According to r2SCAN, interstitial F in GdZrCu4Si4 (P4/mmm) has an excess volume of the cell with one added F atom over the pristine cell of 14.3 Å^3 and a change in total magnetization of the cell upon insertion of one F atom of 0.07 μ_B.
According to r2SCAN, interstitial F in CoSb2-type IrN₂ has an excess volume of the cell with one added F atom over the pristine cell of 13.0 Å^3 and a change in total magnetization of the cell upon insertion of one F atom of 0.99 μ_B.
At the r²SCAN+rVV10 level, interstitial F in Cd₄Se₃Te (P4̄3m, #215) shows an excess volume of the cell with one added F atom over the pristine cell of -0.5 Å^3 and a change in total magnetization of the cell upon insertion of one F atom of 0.00 μ_B.
According to r2SCAN, interstitial F in GGG (Ga₅Gd₃O₁₂) has an excess volume of the cell with one added F atom over the pristine cell of 9.0 Å^3 and a change in total magnetization of the cell upon insertion of one F atom of 1 μ_B.
At the r2SCAN level, interstitial F in Gd₂O₄Sr (Pnma, #62) (remark: with one O atom pushed out of its site) shows an excess volume of the cell with one added F atom over the pristine cell of 10.9 Å^3.
According to r2SCAN, interstitial F in CdMgO₂ (R3̄m, #166) has an excess volume of the cell with one added F atom over the pristine cell of 16.9 Å^3 and a change in total magnetization of the cell upon insertion of one F atom of 1 μ_B.